First-principles data

Task: estimate the r2SCAN result for rhombohedral Zr3TaN2 (R-3m).
Answer: imaginary part of the interband dielectric function averaged over 800–2500 nm 45.1, ⟨σ_abs⟩/V over the 700–1350 nm band for a small sphere in H₂O 5.4 μm² per μm³ and ⟨σ_abs⟩/V over the 400–700 nm band for a small sphere in H₂O 20.7 μm² per μm³

Task: estimate the r2SCAN result for hexagonal Hf6PtAl2 (P-62m).
Answer: imaginary part of the interband dielectric function averaged over 800–2500 nm 25.1, ⟨σ_abs⟩/V over the 700–1350 nm band for a small sphere in H₂O 5.7 μm² per μm³ and ⟨σ_abs⟩/V over the 400–700 nm band for a small sphere in H₂O 12.3 μm² per μm³

Task: estimate the r2SCAN result for monoclinic Sc2CoGe2 (C2/m).
Answer: imaginary part of the interband dielectric function averaged over 800–2500 nm 29.7, ⟨σ_abs⟩/V over the 700–1350 nm band for a small sphere in H₂O 5.7 μm² per μm³ and ⟨σ_abs⟩/V over the 400–700 nm band for a small sphere in H₂O 14.5 μm² per μm³

Task: estimate the r2SCAN result for tetragonal BaCu4O4 (P4/nbm).
Answer: imaginary part of the interband dielectric function averaged over 800–2500 nm 5.3, ⟨σ_abs⟩/V over the 700–1350 nm band for a small sphere in H₂O 8.7 μm² per μm³ and ⟨σ_abs⟩/V over the 400–700 nm band for a small sphere in H₂O 9.4 μm² per μm³

Q: What does r2SCAN give for La4In2O (I4/mmm)?
A: The imaginary part of the interband dielectric function averaged over 800–2500 nm is 31.4, the ⟨σ_abs⟩/V over the 700–1350 nm band for a small sphere in H₂O is 6.9 μm² per μm³ and the ⟨σ_abs⟩/V over the 400–700 nm band for a small sphere in H₂O is 23.6 μm² per μm³.

Q: What does r2SCAN give for hexagonal ScCuGe (P-62m)?
A: The imaginary part of the interband dielectric function averaged over 800–2500 nm is 24.1, the ⟨σ_abs⟩/V over the 700–1350 nm band for a small sphere in H₂O is 4.3 μm² per μm³ and the ⟨σ_abs⟩/V over the 400–700 nm band for a small sphere in H₂O is 12.1 μm² per μm³.

Q: What does r2SCAN give for D019 Ti3Ga?
A: The imaginary part of the interband dielectric function averaged over 800–2500 nm is 49.3, the ⟨σ_abs⟩/V over the 700–1350 nm band for a small sphere in H₂O is 5.0 μm² per μm³ and the ⟨σ_abs⟩/V over the 400–700 nm band for a small sphere in H₂O is 13.9 μm² per μm³.

Q: What does r2SCAN give for trigonal Ga2As2Te5 (P-3m1)?
A: The imaginary part of the interband dielectric function averaged over 800–2500 nm is 46.6, the ⟨σ_abs⟩/V over the 700–1350 nm band for a small sphere in H₂O is 2.7 μm² per μm³ and the ⟨σ_abs⟩/V over the 400–700 nm band for a small sphere in H₂O is 9.3 μm² per μm³.

Task: estimate the r2SCAN+rVV10 result for rhombohedral Ga3S (R-3m).
Answer: imaginary part of the interband dielectric function averaged over 800–2500 nm 31.3, ⟨σ_abs⟩/V over the 700–1350 nm band for a small sphere in H₂O 3.8 μm² per μm³ and ⟨σ_abs⟩/V over the 400–700 nm band for a small sphere in H₂O 9.9 μm² per μm³

Q: What does r2SCAN give for trigonal Ga2Sb2Te5 (P-3m1)?
A: The imaginary part of the interband dielectric function averaged over 800–2500 nm is 39.8, the ⟨σ_abs⟩/V over the 700–1350 nm band for a small sphere in H₂O is 3.0 μm² per μm³ and the ⟨σ_abs⟩/V over the 400–700 nm band for a small sphere in H₂O is 9.6 μm² per μm³.

Task: estimate the r2SCAN result for Sc3Sb2Se (C2/m).
Answer: imaginary part of the interband dielectric function averaged over 800–2500 nm 7.3, ⟨σ_abs⟩/V over the 700–1350 nm band for a small sphere in H₂O 7.8 μm² per μm³ and ⟨σ_abs⟩/V over the 400–700 nm band for a small sphere in H₂O 13.6 μm² per μm³

Q: What does r2SCAN give for hexagonal Zr2Fe3Ge (P6_3/mmc)?
A: The imaginary part of the interband dielectric function averaged over 800–2500 nm is 41.2, the ⟨σ_abs⟩/V over the 700–1350 nm band for a small sphere in H₂O is 3.6 μm² per μm³ and the ⟨σ_abs⟩/V over the 400–700 nm band for a small sphere in H₂O is 13.3 μm² per μm³.